{"compound": "4H-SiC", "space_group": "P63mc", "system": "B on C's site next to S on C's site, 4H polytype, charge +1, on the C site with 4 Si at 1.89 Å and the C site with 4 Si at 1.88 to 1.90 Å, atom: B with 4 Si at 1.87 to 1.92 Å, part of the defect", "method": "r2SCAN ΔSCF", "remark": "such values missed their lab check, which had only other elements", "ΔE_B(B 1s) relative to B_Si (q = -1) [eV]": -3.00, "B 1s BE shift due to initial-state effects, relative to the B-on-Si defect at q = -1 [eV]": -2.76, "core-hole screening contribution to the B 1s binding-energy shift with respect to substitutional B_Si with charge -1 [eV]": -0.24}
{"compound": "added oxygen atom in amorphous TiSi", "system": "averaged over cells, tunneling neglected", "method": "RPBE + harmonic transition-state theory on rescaled r2SCAN geometries and vibrations", "remark": "not checked against measurements; a site's energy may be too low, if the glass itself settled; a most stable site has a host atom moved to another place, and a lower one may have been missed; for H in metallic glasses such barriers are mostly above the measured ones; a learned potential made the glass; may be off by several orders of magnitude", "decimal logarithm of diffusivity D in m²·s⁻¹ at T = 25 °C": -38.3, "decimal logarithm of diffusivity D in m²·s⁻¹ at T = 100 °C": -32.0, "decimal logarithm of diffusivity D in m²·s⁻¹ at T = 400 °C": -20.6}
{"compound": "β-Si3N4(0001) surface terminated with 6.0 NH2 and 6.0 NH per nm²", "system": "band of the C-C stretch of CH2 bonded to C and Ru (mixed with the C-C stretch of CH3 bonded to C; the lower in wavenumber of 2 such; one mode per cell) at the reacting site after the step Ru(dmbd)(CO)3 → Ru(dmbd)(CO)2* + CO (dmbd = 2,3-dimethylbutadiene), slab model with a cell area of 1.5 nm²", "method": "rev-vdW-DF2", "remark": "such values missed their lab check in r2SCAN+rVV10; the product may have lower forms", "band position (harmonic approximation) [cm^-1]": 1247}
{"compound": "ZnSe (F-43m) at 6.25% P occupancy of the Se site (1.4×10²¹ P atoms per cm³)", "system": "neutral dopants on a regular lattice, r2SCAN cell of the dopant-free crystal, SOC off", "method": "LAK on r2SCAN geometries", "remark": "not checked against measurements", "depth of the Fermi level below the VBM (pristine host, same hole density, compensating jellium) [eV]": 0.219}
{"compound": "amorphous InGaZnO4", "system": "Ga atom (bonded to 4 O; 2.34 Å from the defect) at interstitial H (charge +1; as a hydroxyl; nearest metals Ga at 2.3 Å, In at 2.5 Å, Zn at 2.5 Å, In at 2.8 Å and In at 3.4 Å)", "method": "LAK on r2SCAN geometries", "remark": "such values missed their lab check; a learned potential made the glass; includes a lasting rearrangement of the glass", "⁷¹Ga NMR quadrupolar coupling parameter C_Q [MHz]": 14.1}
{"compound": "adsorbed Mg monomer at a type-B step (triangular microfacet) on Cu(111)", "method": "GGA-PBEsol", "remark": "the same calculation in r2SCAN+rVV10 missed its lab check on barriers", "upper-terrace surface diffusion activation energy, hop mechanism [eV]": 0.023, "activation energy for adatom hopping along the foot of the step [eV]": 0.177, "descent saddle-point energy for the hop mechanism, relative to the upper-edge adsorption site [eV]": 0.438, "excess energy of the hop-down transition state over the terrace-hop transition state [eV]": 0.435, "step-down diffusion barrier via atomic exchange, relative to the upper-edge site [eV]": 0.310, "E_ES (exchange), descent saddle relative to terrace saddle [eV]": 0.308}
{"compound": "zirconium", "space_group": "P63/mmc", "system": "vacancy-assisted gold migration, substitutional on the Zr site, paired with V_Zr", "method": "r²SCAN", "remark": "this method missed its lab check on differences between solutes", "diffusion activation energy at the equilibrium vacancy concentration [eV]": 3.06, "activation energy of diffusion at a fixed vacancy concentration [eV]": 0.77}
{"compound": "Ir(acac) adsorbed on Ir(100)", "system": "acac: acetylacetonate", "method": "r2SCAN+rVV10//rev-vdW-DF2", "remark": "the same calculation in rev-vdW-DF2 missed its lab check", "formation energy ΔE_f with respect to solid iridium and gaseous CH4, H2O and H2 [eV]": 4.65}
{"compound": "Hf on Si's site near the interface of Hf0.5Zr0.5O2/SiO2 on Si(001)", "system": "1.5 Å into the amorphous SiO2 from interface 2, the first interface of SiO2 with Hf0.5Zr0.5O2, at a site bonded to 4 O", "method": "HISS", "remark": "one site in one model; shallow levels aren't counted", "thermodynamically stable charge state across the entire band gap of Si [e]": 0.00}
{"compound": "F at the Σ5 (210)[001] symmetric tilt grain boundary in bcc W", "system": "substituting on the most compressed W site, one solute atom per 0.90 nm²", "method": "r²SCAN", "remark": "this method missed its lab check; the solute relaxes over 1 Å off that site", "dopant or impurity segregation energy, bulk W substitutional site as zero (negative if trapped) [eV]": -2.08}
{"compound": "amorphous indium-gallium oxide (1:5 In:Ga)", "system": "O atom (bonded to 1 In and 2 Ga at 1.83 to 2.07 Å), melt-quench model no. 3, without defects", "method": "LAK on r2SCAN geometries", "remark": "such values missed their lab check; a learned potential made the glass", "nuclear quadrupole coupling constant C_Q of ¹⁷O [MHz]": 5.66}
{"compound": "aqueous-phase rupture of the Ta–O linkage in TaO(OH)2-OTaO(OH)2, a cluster mimicking Ta2O5, by HF2⁻ in the presence of NH4⁺", "system": "1 M pre-complexed etchant, +3 explicit H2O, new metal-ligand bond forms first", "method": "r2SCAN-D4/SMD//B3LYP-D4", "remark": "this method missed its lab check; includes the metal's uptake of water; the metal may hold too few waters; forms with a further bridge, which can be much lower, were left out", "ΔG(separated reactants → reactant complex) at 25 °C [kJ mol⁻¹]": -77.7, "ΔG(INT1) at 25 °C relative to separated reactants (scissile bond intact, incoming non-water ligand coordinated to the metal) [kJ mol⁻¹]": -131.6, "free energy of the third transition state (2 hydrogen transfers) relative to the isolated reactants at 25 °C [kJ mol⁻¹]": -114.7, "Gibbs free energy of the third intermediate (bond intact, new non-water ligand on the metal) relative to the separated reactants at 25 °C [kJ mol⁻¹]": -139.4, "G_rel of the product complex (25 °C, reference: infinitely separated reactants) [kJ mol⁻¹]": -130.8}
{"compound": "gas-phase protolysis ScCp2Cl + HI → ScCpClI + CpH", "method": "PW6B95-D3(BJ)//ωB97X-D3(BJ)", "remark": "the same calculation in ωB97M-V missed its lab check on transition metals' reaction enthalpies", "enthalpy of reaction at 298 K [kJ mol⁻¹]": 13.5}
{"compound": "B1 magnesia", "system": "gallium–vacancy complex (Ga_Mg–V_O), charge 0, spin 1/2, about C4v symmetry, nucleus: Mg with 5 O at 2.06 to 2.11 Å, 2.86 Å from the atom with the most spin, mean of 4 alike", "method": "r2SCAN on HSE06 geometries", "magnesium-25 quadrupole coupling constant eQV_zz/h [MHz]": 3.90, "net unpaired spin inside the atomic Voronoi polyhedron [electrons]": 0.054}
{"compound": "AlSc", "space_group": "Pm-3m", "method": "r²SCAN", "bulk DOS at the Fermi level [states/(eV atom)]": 0.358}
{"compound": "glassy SiO_x at x = 1.75 (Si40O70 structural model)", "system": "reaction Si-O + H2 → Si-H + H-O of one molecule with one Si-O bond, attack at the Si of one SiO4 unit, 1.61 Å bond taken as typical, leaving O shared by 2 Si with a bridging angle of 123°", "method": "transition-state theory on r2SCAN+rVV10", "remark": "not checked against measurements; the glass is a bond-switching model; the highest of 2 saddles; no tunnelling or back reaction", "log10 of the attempt frequency in s⁻¹ at 25 °C, including the zero-point energy factor": 9.4, "log₁₀ of the elementary-step rate constant in s⁻¹ once the molecule has reached the bond, at 400 °C": -11.7, "lg r at 400 °C (reaction frequency r per bond in s⁻¹, gas uptake equilibrated at 1 bar)": -14.5, "log10 of the attempt frequency in s⁻¹ at 400 °C, including the zero-point energy factor": 9.5, "log₁₀ of the elementary-step rate constant in s⁻¹ once the molecule has reached the bond, at 900 °C": -2.8, "lg r at 900 °C (reaction frequency r per bond in s⁻¹, gas uptake equilibrated at 1 bar)": -5.6}
{"compound": "N vacancy with added H and F near the interface of Si3N4 on the polar faces of GaN", "system": "interface 1 between GaN (Ga face, (0001)) and amorphous Si3N4, 1.2 Å into the Si3N4", "method": "HSE06", "remark": "one site in one model; shallow levels aren't counted", "stable charge state at the VBM of GaN [e]": 3, "q (E_F at GaN CBM) [e]": 1}
{"compound": "2H-molybdenum(IV) sulfide", "space_group": "P63/mmc", "system": "carbon–nitrogen complex (C_S–N_S), 2H polytype, at the measured lattice, charge -1, C3v symmetry, local vibrational mode: the highest of 4, 2-fold degenerate", "method": "r²SCAN", "Δω_harm (¹²C→¹³C at defect C) [cm^-1]": -25.8}
{"compound": "MgZnSe2", "space_group": "P-4m2", "system": "Ca on Mg's site, an ordered alloy", "method": "DD-RSH-CAM", "remark": "a charge may not be stable", "(2+/0) transition level above the valence band [eV]": 0.24, "(2+/0) transition level below the conduction band [eV]": 3.51}
{"compound": "disilicon dinitride oxide", "space_group": "Cmc21", "system": "vanadium-for-silicon substitution, charge -2, spin 3/2, about C1 symmetry, nucleus: N with 2 Si at 1.65 Å and 1 V at 2.05 Å, 2.05 Å from the atom with the most spin", "method": "PBEsol on HSE06 geometries", "isotropic hyperfine parameter A_iso of ¹⁴N [MHz]": -3.04, "axial part b of the ¹⁴N hyperfine interaction (A∥ = a_iso + 2b) [MHz]": 0.35, "quadrupolar coupling constant C_Q for nitrogen-14 [MHz]": 1.05, "net unpaired spin inside the atomic Voronoi polyhedron [electrons]": 0.062}
{"compound": "bare Pt(111) surface", "system": "C atom (bonded to 3 H and Si; one of 3 alike) of intact adsorbed SiMe3Cl, coverage 0.94 × 10¹⁴ cm⁻²", "method": "r2SCAN on r2SCAN+rVV10 geometries", "remark": "at best metastable, as a reacted form is lower", "Bader atomic charge q(C) in the electronic ground state [e]": -0.81, "C Bader charge (core-hole state, incl. hole charge) [e]": -1.47, "increase in the adsorbate's Bader electron population with the core hole (an overestimate of the charge transfer)": 0.29, "CLS_max − CLS_min for C 1s over like atoms (initial state) [eV]": 0.16}
{"compound": "diamond (carbon)", "system": "beryllium–magnesium complex (Be_C–Mg_C), most stable geometry for each charge state", "method": "r²SCAN", "relaxation volume ΔV_rel of the 0 charge state [Å³]": 10.6, "formation energy sensitivity to equibiaxial tensile strain in the (001) plane for the defect with charge 0, ∂E_form/∂ε [meV/%]": -532, "strain derivative of the defect formation energy for uniaxial stress along [110] (tensile strain positive), charge state 0, minimum over defect orientations [meV/%]": -302, "strain derivative of the defect formation energy for uniaxial stress along [110] (tensile strain positive), charge state 0, maximum over defect orientations [meV/%]": -223}
{"compound": "Aurivillius-phase SBT", "space_group": "Cmc21", "system": "boron-for-oxygen substitution, Wyckoff 8b site, 1-fold coordinated by Ta, mean neighbour distance 1.89 Å", "method": "r2SCAN with HSE06 band edges", "remark": "a charge may not be stable; an unsure finite-size correction; the host's gap is unsure", "(5+/3−) transition level above the valence band [eV]": 3.55, "(5+/3−) transition level below the conduction band [eV]": 0.22}
{"compound": "the reaction Rh(C2H4)2(Cp)* → Rh(cyclo[CCHCHCHCH])(C2H4)2* + H* on Rh(211)", "method": "harmonic transition-state theory on r2SCAN+rVV10//rev-vdW-DF2", "remark": "the same calculation in rev-vdW-DF2 missed its lab check on barriers; an adsorbate's ring lies on the surface, and has nearly left its metal; the barrier may be far too high, as the path may not begin at the reactant's lowest pose; only an estimate, as no saddle converged; the slab's lower magnetic state isn't used", "200 °C forward rate constant, log10(k/s⁻¹)": 10.6, "300 °C forward rate constant, log10(k/s⁻¹)": 11.2, "400 °C forward rate constant, log10(k/s⁻¹)": 11.6, "common logarithm of the rate constant of the back reaction in s⁻¹ per site, at 300 °C and unit coverages": -4.2}
{"compound": "nickel monoaluminide", "space_group": "Pm-3m", "system": "cleavage along the (210) plane, interlayer spacing 0.64 Å at the cut, Ni termination on one face and Al on the other", "method": "r²SCAN", "remark": "r2SCAN probably overstates the clean faces' magnetism", "tensile stress across the cleavage plane when rigidly opened by 0.15 Å [GPa]": 14.6, "tensile stress across the cleavage plane when rigidly opened by 0.3 Å [GPa]": 23.0, "tensile stress across the cleavage plane when rigidly opened by 0.45 Å [GPa]": 26.9, "tensile stress across the cleavage plane when rigidly opened by 0.6 Å [GPa]": 28.2, "tensile stress across the cleavage plane when rigidly opened by 0.8 Å [GPa]": 27.0, "tensile stress across the cleavage plane when rigidly opened by 1.05 Å [GPa]": 24.3}
{"compound": "MoBr4* + B* → MoBr3* + BBr* over Mo(110) at an B precoverage of 23.2 per nm²", "system": "periodic surface cell of 1.12 square nanometres", "method": "optB88-vdW//rev-vdW-DF2", "remark": "the same calculation in rev-vdW-DF2 missed its lab check on clean surfaces' barriers; the path may rise further; only an estimate, as no saddle converged", "activation barrier with respect to the separately adsorbed reactants [eV]": 0.60}
{"compound": "diamond cubic elemental silicon", "system": "sulfur–sulfur complex (S_Si–S_Si), spin magnetic moments of 1 and 0 μB in charge states +1 and 0, respectively", "method": "DD-r2SCAN", "remark": "depends on the cell's size; such values missed their lab check", "ΔE_rel at q = +1, initial geometry q = 0 [eV]": 0.01, "dimensionless Huang–Rhys coupling constant S for the defect relaxing in charge state +1 from its charge 0 geometry": 0.56, "energy of the effective phonon mode at charge +1, 1D configuration coordinate for the +1/0 transition [meV]": 26, "ΔE_rel at q = 0, initial geometry q = +1 [eV]": 0.01, "dimensionless Huang–Rhys coupling constant S for the defect relaxing in charge state 0 from its charge +1 geometry": 0.55, "energy of the effective phonon mode at charge 0, 1D configuration coordinate for the +1/0 transition [meV]": 25}
{"compound": "2H-aluminium nitride", "system": "boron–silicon complex (B_Al–Si_Al), charge 0, spin 1/2, about C1 symmetry, nucleus: Al with 4 N at 1.88 to 1.93 Å, 2.48 Å from the atom with the most spin", "method": "PBEsol on HSE06 geometries", "remark": "the isotropic part lacks core polarization", "isotropic component of the aluminum-27 hyperfine interaction [MHz]": -2.09, "²⁷Al anisotropic hyperfine constant b (A∥ = a + 2b) [MHz]": 5.50}
{"compound": "chlorine-doped Ga2O3 in the α (R-3c) phase (Cl on 4.17% of O sites, 2.6×10²¹ Cl atoms per cm³)", "system": "neutral dopants on a regular lattice, r2SCAN cell of the dopant-free crystal, SOC off", "method": "HSE06 on r2SCAN geometries", "remark": "not checked against measurements", "host-core-aligned shift of the valence band maximum (VBM) with doping [eV]": -0.030, "Bloch character retained by the valence band edge [%]": 93, "atom-projected weight of Cl at the valence band edge E_V [%]": 4.2, "dopant-induced CB edge shift (host-core reference) [eV]": -0.195, "spectral weight retained by the conduction band edge [%]": 97, "proportion of the CBM wavefunction residing on Cl [%]": 1.9}
{"compound": "zinc blende indium(III) phosphide", "space_group": "F-43m", "system": "sodium-for-indium substitution, spin magnetic moments of 1 and 0 μB in charge states -1 and -2, respectively", "method": "DD-r2SCAN", "remark": "such values missed their lab check", "energy of the effective phonon mode at charge -1, 1D configuration coordinate for the -1/-2 transition [meV]": 12, "ΔE_rel at q = -2, initial geometry q = -1 [eV]": 0.31, "dimensionless Huang–Rhys coupling constant S for the defect relaxing in charge state -2 from its charge -1 geometry": 22, "energy of the effective phonon mode at charge -2, 1D configuration coordinate for the -1/-2 transition [meV]": 13, "full width at half maximum of the emission band at 0 K for electron capture at charge -1 [eV]": 0.16}
{"compound": "bare α-Al2O3(0001)", "system": "reaction AlCl3(CH3CN)* + CH3CN(g) → AlCl3(CH3CN)2* at a top Al atom (originally bonded to 3 O), 1.37 nm² cell", "method": "rev-vdW-DF2//r2SCAN+rVV10", "remark": "not checked against measurements; a state may be metastable; crowded by its periodic images", "ΔE of ligand uptake [eV]": -0.55}
{"compound": "N on O's site with added H near the interface of amorphous Al2O3 on β-Ga2O3(-201)", "system": "β-Ga2O3, d = 3.3 Å from interface 1", "method": "HSE06", "remark": "one site in one model; the passivant doesn't stay bonded at the defect; this method missed its lab check", "ε(+3/+2) above the β-Ga2O3 valence band maximum [eV]": 1.24, "ε(+3/0) above the β-Ga2O3 valence band maximum [eV]": 1.24}